First-principles data

At the HSE06+D3 level, barium hexafluoroantimonate (P-1, triclinic) shows an atomic volume of 14.6 Å3/atom.
At the r2SCAN level, IrCa2H6 (Fm-3m, cubic) shows a ρ_ph(300 K) along the best-conducting direction (r2SCAN) of 23.74 micro-ohm cm.
According to r2SCAN+rVV10, CuAc3Cl3 (Pm-3m, cubic) has an atomic volume of 32.7 Å3/atom.
At the at 1064 nm, r2SCAN carried to HSE06's gap by Miller's rule level, gallium antimonate (Pnc2, orthorhombic) (wavelength: 1064) shows an effective NLO coefficient at 1064 nm for optimised phase-matching angles of 0.00 pm/V, a nonlinear optical figure of merit d²/n³ for phase matching at 1064 nm of 0.00 pm²/V², a d_powder(1064 nm) of 0.97 pm/V and a d_max at 1064 nm for E(2ω) ∥ E(ω) of 2.07 pm/V.
According to HSE06, In5K3Se8 (P422, tetragonal) has a theoretical smallest valence-to-conduction band separation at the same k-point of 2.51 eV.
According to PBEsol, BePd7 (R3, rhombohedral) has a degree of current spin polarization (negative when minority-spin dominated) of 0.0 %.
According to r2SCAN+rVV10, S4Cl (Imm2, orthorhombic) has a ΔE_f of -0.04 eV atom⁻¹.
According to r2SCAN+rVV10, SiCH2Br2 (Cc, monoclinic) has a mass per unit volume of 2.90 g/cm³, a decomposition energy ΔE_d (compound minus competing phases) of 8 meV per atom and a crystal binding energy relative to isolated atoms of 3.89 eV atom⁻¹.